Calculated properties

| Formula | Case | Functional | Remark | Common logarithm of the reaction probability per molecule striking the surface from the gas at 300 °C |
|---|---|---|---|---|
| reaction Mo((CH3)3CN)2(N(CH3)2)2* → Mo((CH3)3CN)2(CH3NCH2)(N(CH3)2)* + H* on Mo(110) precovered with 11.4 Si per nm² | simulation cell of 1.75 nm² in the surface plane | harmonic transition-state theory on optB88-vdW//rev-vdW-DF2 | the same calculation in rev-vdW-DF2 missed its lab check on clean surfaces' barriers; the barrier may be too high, as the path starts above the reactants' lowest state; may be too fast, as any rise to the separated fragments isn't counted | 0.0 |